Simulation summary

monoclinic tantalum ruthenium silicide Ta2RuSi2 [C2/m, no. 12], arsenic atom occupying a silicon lattice site, 1 in every 12 substituted
functional: r2SCAN+SOC
remark: doubtful: it includes the strain energy of another functional's geometry
substitutional energy: 1.16 eV

hexagonal La-Pt-Pd-In compound LaPtPdIn [P-6m2, no. 187], silver atom occupying a platinum lattice site, 1 in every 8 substituted
functional: BLYP
remark: doubtful: it includes the strain energy of another functional's geometry
substitutional energy: 1.23 eV